Within PBEsol on HSE06 geometries, a vacancy–fluorine defect pair (VO–FO) in alpha-aluminum(III) oxide (charge 0, spin 1/2, about C1 symmetry, nucleus: Al with 4 O at 1.84 to 1.97 Å and 1 F at 2.07 Å, 2.62 Å from the atom with the most spin) (remark: the isotropic part lacks core polarization) is found to have an isotropic ²⁷Al hyperfine coupling a of 704 MHz and an axial ²⁷Al hyperfine coupling b (A∥ = a + 2b) of 22.1 MHz.
Within PBEsol on HSE06 geometries, a vacancy–oxygen defect pair (VN–ON) in aluminium nitride (charge +1, spin 1/2, about Cs symmetry, nucleus: Al with 2 N at 1.88 Å and 1 O at 1.99 Å, with the most spin) (remark: the isotropic part lacks core polarization) is found to have an isotropic ²⁷Al hyperfine coupling a of 395 MHz and an axial ²⁷Al hyperfine coupling b (A∥ = a + 2b) of 18.4 MHz.